[r2SCAN+SOC] Ba4Mg5La [P4/mmm], (110) surface, 5.9 Å film: work function φ = 2.61 eV
[v2-sregTM] Au4 Ge1 Mg5 (101) surface [#123], 9.5 Å film: work function φ = 3.82 eV
[LDA] Al1 C2 Nb4 P1 (112̄0) surface [#187], 7.9 Å film: work function φ = 3.69 eV
[HSE06] ordered W₀.₂₅Mo₀.₇₅ (110) surface [#225], 4.4 Å film (remark: doubtful): work function φ = 4.49 eV
[PBEsol] Pt1 Si2 Y3 Zn3 (101̄0) surface [#189], 5.9 Å film: work function φ = 3.17 eV
[PBEsol] CuGeO3 [P21/c], (010) surface, 10.1 Å film (remark: doubtful): work function φ = 6.37 eV
[PBEsol] Si1 Ti2 (112̄0) surface [#194], 8.8 Å film (remark: doubtful): work function φ = 4.34 eV
[PBEsol] Al5 Cu2 Ni2 Ru1, thin film exposing the (110) face, about 8 Å thick (on the ordered crystal's own axes), with Pt for the outermost Al: work function φ = 5.08 eV
[HSE12] Al2 Mg2 Zn3 (110) surface [#12], 11.1 Å film: work function φ = 3.62 eV
[r²SCAN] Ge1 Mn4 S8 (001) surface [#216], 4.6 Å film: work function φ = 5.43 eV
[r²SCAN] Pt2Ag, (11-20) film, about 12 Å thick ({110} on the underlying cubic axes), with Li for the outermost Ag: work function φ = 4.41 eV
[r2SCAN+SOC] Ga4 Rh1 Sc5 (110) surface [#123], 7.0 Å film: work function φ = 3.98 eV
[HISS] Pt2 S2 Se4 Ta1 [#8], isolated sheet, 2 layers (remark: doubtful): work function φ = 4.87 eV
[HSEsol] Co1 Ni4 Pd1 (112̄0) surface [#156], 3.8 Å film (remark: doubtful: the run may have ended in a false, metastable or unconverged electronic or spin state): work function φ = 4.36 eV
[r2SCAN+D3(BJ)] TiCuAl2 [R-3m], (11-20) surface, 5.6 Å film: work function φ = 3.91 eV
[r2SCAN+rVV10] Ag1 In8 (100) surface [#139], 19.6 Å film: work function φ = 4.03 eV
[HSE06] ScPdAu4, (010) film, about 9 Å thick (on the ordered crystal's own axes): work function φ = 4.80 eV
[r²SCAN] C2 Mg1 S1 Sc4 (112̄0) surface [#187], 8.4 Å film: work function φ = 3.20 eV
[PBEsol] YPd5Al2 [I4/mmm], (100) surface, 4.1 Å film: work function φ = 4.20 eV
[r2SCAN+SOC] Pd1 Sb1 Zr1 (001) surface [#62], 11.9 Å film: work function φ = 3.75 eV
[r2SCAN+D3(BJ)] Hf2 Se8 Ta1 Zr1 [#6], isolated sheet, 1 layer (remark: doubtful): work function φ = 5.09 eV
[r²SCAN] Bi1 Mg5 (101̄0) surface [#155], 4.8 Å film: work function φ = 3.58 eV
[PBEsol] O4 Sb1 Tl1 (100) surface [#65], 13.7 Å film: work function φ = 7.20 eV
[N12] Co5 Ni1 Rh1 (112̄0) surface [#160], 6.3 Å film: work function φ = 4.17 eV
[r2SCAN+rVV10] Ni1 Si1 Th1 (110) surface [#109], 7.1 Å film: work function φ = 3.63 eV
[r²SCAN] Mo1 Nb2 (001) surface [#139], 19.4 Å film: work function φ = 3.79 eV
[r²SCAN] Fe1 Ni3 (112̄0) surface [#166], 4.9 Å film: work function φ = 4.27 eV
[PBEsol] Al1 Au1 Sr2 (112̄0) surface [#160], 4.5 Å film: work function φ = 2.93 eV
[HSE06] BaAu5 [P6/mmm], (10-10) surface, 8.0 Å film: work function φ = 4.21 eV
[BEEF-vdW] C1 Ge2 Mo2 Y2, thin film exposing the (100) face, about 9 Å thick (on the ordered crystal's own axes), with Cr for the outermost Mo: work function φ = 3.78 eV
[HSE06] YNi4Ga2Al [R-3m], (11-20) surface, 4.0 Å film: work function φ = 4.24 eV
[v2-sregTM] V4 W5 (110) surface [#139], 13.0 Å film: work function φ = 4.94 eV